Computed values

| Formula | Space group | System | Theory | Result |
|---|---|---|---|---|
| L12 VPt3 | - | (111) face, t_film = 4.5 Å | DFT-PBE | calculated E_gap 0.00 eV |
| HfSn3Se3S5 | - | sheet | DFT-r2SCAN | calculated E_gap 0.74 eV |
| SnSi5C2 | Cm | (010) face, t_film = 8.9 Å | DFT-PBE | E_surf 1.09 J/m^2 |
| PtCoO2 | R-3m | (11-20) surface, 4.2 Å film | DFT-PBEsol | E_surf 1.88 J/m^2 |